Calculated properties

* SrCa2Pt2 in #36: DFT (r2SCAN) Pt 5d orbital occupancy per atom 9.5, centroid of the occupied Pt 5d PDOS (E_F = 0) -2.87 eV
* Pr2OCl3 in #12: r2SCAN+rVV10 density-of-states mass of conduction electrons 7.1 m_e, CB effective density of states at 300 K 4.8e+20 cm⁻³, CB1–CB2 separation 0.17 eV, hole effective mass m_h* 31 m_e, m_h* (DOS) 17 m_e, effective valence band density of states (300 K) 1.8e+21 cm⁻³
* Cs2Sn3Sb2S10 in #14: r2SCAN+rVV10 incompressibility 17 GPa
* Ni8BP2 in C2/m: DFT (r2SCAN) Ni 3d orbital occupancy per atom 8.9, centroid of the occupied Ni 3d PDOS (E_F = 0) -2.21 eV, B 2p orbital occupancy per atom 2.9, centroid of the occupied B 2p PDOS (E_F = 0) -4.44 eV, P 3p orbital occupancy per atom 3.8, centroid of the occupied P 3p PDOS (E_F = 0) -6.19 eV
* La5Sb3Br in #193: r2SCAN+rVV10 average QTAIM atomic volume of La 25.3 Å^3, average QTAIM atomic volume of Sb 39.4 Å^3, average QTAIM atomic volume of Br 26.9 Å^3
* Zr2NbS6 in #12: hybrid DFT (HSE06) theoretical minimum direct band gap 0.57 eV
* Cs2NpCl4F2 in #139: r2SCAN+U average partial charge on cesium by Bader partitioning 0.90 e, average partial charge on neptunium by Bader partitioning 2.50 e, average partial charge on chlorine by Bader partitioning -0.72 e, average partial charge on fluorine by Bader partitioning -0.71 e
* Ca5MgS6 in #12: r2SCAN shifted to the HSE06 gap direct-transition absorption onset at α = 1 × 10⁴ cm⁻¹ 4.44 eV, theoretical blueshift of the absorption onset from the bandgap 0.90 eV, direct-transition absorption onset at α = 10 × 10⁴ cm⁻¹ 4.56 eV, direct-transition absorption coefficient α(589 nm) 0.00 per μm, theoretical maximum power conversion efficiency of a 0.5 μm thick solar cell from direct absorption 0.0 %